PrRuSi (P4/nmm) by DFT-PBEsol → magnetization M 0.77 μB/atom
SrCrF6 (Fm-3m) by SCAN+rVV10 → magnetization M 0.25 μB/atom
V2Cr2Al5 (Immm), +1% biaxial strain in the (001) plane by DFT (LDA) → magnetization M 0.22 μB/atom
γ-Ni2SiO4, +3% biaxial strain in the (001) plane by PBEsol+U → magnetization M 0.57 μB/atom
Sc2Co3Ir3B4 (P6/mmm), +3.38% shear strain between [1-100] and [0001] by DFT (r2SCAN) → magnetization M 0.15 μB/atom
Mn4Pt2CuAg (C222), +2% biaxial strain in the (001) plane by hybrid DFT (HSE06) (remark: doubtful: the result may have an error that comes from the set-up or the analysis) → magnetization M 0.02 μB/atom
Bi2RuAlO6 (R-3) by LDA (VWN) → magnetization M 0.10 μB/atom
VPd5Te (P4/mmm), -1.5% uniaxial strain along [001] by hybrid DFT (HSE06) → magnetization M 0.00 μB/atom
Cr4IrRhSi2 (P-4m2) by DFT (r2SCAN) (remark: doubtful) → magnetization M 0.25 μB/atom
Ru11Si5 (Pm-3m) by PBEsol+SOC → magnetization M 0.19 μB/atom
Mo2FeB2 (P4/mbm), +2.4% biaxial strain in the (110) plane by r²SCAN+rVV10 → magnetization M 0.49 μB/atom
ErAgTe2 (P-42_1m), at 1 GPa by DFT-PBEsol → magnetization M 0.69 μB/atom
Co5Pt6 (Immm) by hybrid DFT (HSE06) (remark: doubtful: it relaxed to a cell whose proportions differ from the given one's by over 8%) → magnetization M 1.23 μB/atom
α-MnSO4, -3.6% biaxial strain in the (001) plane, other dimensions held by SCAN → magnetization M 0.83 μB/atom
CdCrSi4O10 (P4/ncc) by hybrid DFT (HSE06) → magnetization M 0.25 μB/atom
TaZrTi2O8 (P422) by LAK → magnetization M 0.08 μB/atom
Mg2ScNi9 (R-3m) by DFT (r2SCAN) → magnetization M 0.23 μB/atom
SrMnP (P4/nmm) by DFT-PBEsol → magnetization M 0.51 μB/atom
Mo2IrCo2Pt3 (Pmm2) by DFT (LDA) → magnetization M 0.38 μB/atom
MnAu5 (Amm2) by DFT (r2SCAN) → magnetization M 0.00 μB/atom
CuMnS2 (P6_3/mmc), on the lattice of CuCoS2 by hybrid DFT (HSE06) → magnetization M 0.50 μB/atom
MnCo4In5 (P4/mmm) by AM05 → magnetization M 0.24 μB/atom
Co3Fe2Pt (P3m1) by DFT (LDA) → magnetization M 1.75 μB/atom
WPt2Co (Cmcm), at 6 GPa by AM05 → magnetization M 0.09 μB/atom